- bare Pt(111), reaction Mo(MeCp)(CO)2(NO) → Mo(MeCp)(CO)2* + NO* (Mo(MeCp)(CO)2(NO) = dicarbonyl(methylcyclopentadienyl)(nitrosyl)molybdenum), 1.07 nm² cell: r2SCAN+rVV10 (remark: its electronic state is in doubt) Bader charge of the reacting Pt atom at the transition state 0.20 e, Bader charge of the reacting Mo atom at the transition state 1.46 e, Bader charge of the reacting N atom at the transition state 0.17 e